Simulation summary

According to transition-state theory on r2SCAN+rVV10, MoO2Cl2 adsorbed on a full inhibitor layer of (dimethylamino)trimethylsilane (bound by SiMe3(NMe2) + H* → SiC3H9* + C2H7N; 2.8 per nm²), less one molecule per cell, on amorphous SiO2 film surface with an areal OH density of 4.1/nm² (1.45 nm² supercell) (remark: not checked against measurements; one patch of a glass that a learned potential made; the slab has a lower form; with estimated vibrations) has a log10[k_des,mol (s⁻¹)] at 250 °C of 12.3.